[optB88-vdW on rev-vdW-DF2 geometries] bare Cu(111), ordered monolayer of the phosphonic acid C12H24F3O3P (R-PO(OH)2 → RPO3H* + ½ H2, R = 12,12,12-trifluorododecyl), 3.04 molecules per nm², 1 per cell (remark: not checked against measurements; noisy by about 0.05 eV): work function of the surface without the monolayer = 5.10 eV
[optB88-vdW on rev-vdW-DF2 geometries] pristine Mo(110), ordered monolayer of the phosphonic acid C12H27O3P (R-PO(OH)2 → RPO3H* + ½ H2, R = dodecyl), packing density 3.58 molecules/nm², 1 per supercell (remark: not checked against measurements; noisy by about 0.05 eV): work function of the surface without the monolayer = 4.85 eV
[optB88-vdW on rev-vdW-DF2 geometries] pristine Au(111), ordered monolayer of the phosphonic acid C12H27O3P (R-PO(OH)2 → RPO3H* + ½ H2, R = dodecyl), packing density 3.92 molecules/nm², 2 per supercell (remark: not checked against measurements; noisy by about 0.05 eV; without the herringbone reconstruction): work function of the surface without the monolayer = 5.51 eV
[optB88-vdW on rev-vdW-DF2 geometries] bare W(110), ordered monolayer of the phosphonic acid C6H6F9O3P (R-PO(OH)2 → RPO3H* + ½ H2, R = 1H,1H,2H,2H-perfluorohexyl), 3.54 molecules per nm², 1 per cell (remark: not checked against measurements; noisy by about 0.05 eV): work function of the surface without the monolayer = 5.06 eV
[optB88-vdW on rev-vdW-DF2 geometries] bare Ru(0001), ordered monolayer of the phosphonic acid C11H26NO3P (R-PO(OH)2 → RPO3H* + ½ H2, R = 11-aminoundecyl), 3.17 molecules per nm², 1 per cell (remark: not checked against measurements; noisy by about 0.05 eV): work function of the surface without the monolayer = 5.32 eV
[rev-vdW-DF2] pristine Ir(111), ordered monolayer of the thiol C4H10S (R-SH → RS* + ½ H2, R = butyl), packing density 3.93 molecules/nm², 1 per supercell (remark: not checked against measurements): work function of the surface without the monolayer = 5.77 eV